DFT results

crystal	case	theory	remark	result
polar orthorhombic (Pca21) Hf0.5Zr0.5O2 with Gd on 12.5% of the cation sites and F on 6.25% of the anion sites	stress-free, one quasi-random Hf14Zr14Gd4O60F4 cell, lowest unconstrained path found for polarization reversal in 32 formula units	r2SCAN meta-GGA	not checked against measurements; may be too low	switching barrier 44.0 meV per formula unit
4H-SiC (P63mc) with Al on 0.781% of the C sites (3.8×10²⁰ cm⁻³)	periodic array of neutral dopants, site beside 4 Si (quasi-cubic), at the undoped r2SCAN lattice, site symmetry 3m, no spin-orbit coupling	TASK on r2SCAN geometries	not checked against measurements; another form is close in energy, and other methods may prefer it	shift of the valence band edge on doping (aligned at the host's cores) -0.043 eV; spectral weight kept by the valence band edge 87 %; share of the valence band edge on Al 0.2 %; spin splitting of the valence band edge (minority minus majority) 0.005 eV; shift of the conduction band edge on doping (aligned at the host's cores) 0.017 eV; spectral weight kept by the conduction band edge 98 %